Simulation summary

Q: What does r2SCAN give for cubic LiZnP (lithium zinc phosphide) in No. 216?
A: The E_f is -0.66 eV per atom.

Q: What does PBEsol give for Ca4Pt3 in P4/mmm?
A: The E_f is -0.75 eV per atom.

Task: estimate the r2SCAN result for monoclinic LaTiNbO6 in No. 8.
Answer: E_f -3.37 eV per atom

Task: estimate the r²SCAN+rVV10 result for β-bismuth oxide.
Answer: E_f -1.33 eV per atom
Measurements on Bi2O3 (P21/c) find a formation enthalpy of -577 kJ/mol, or -1.196 eV/atom (298 K).

Task: estimate the r2SCAN result for LaLuO3 in Pnma.
Answer: E_f -3.78 eV per atom

Task: estimate the r2SCAN result for tetragonal Ca3Y5Al4 in No. 123.
Answer: E_f -0.27 eV per atom

Q: What does r2SCAN give for tetragonal LiCaOsH6 in No. 119?
A: The E_f is -0.34 eV per atom.

Task: estimate the PBE result for cubic Mg3Ga in No. 221.
Answer: E_f -0.08 eV per atom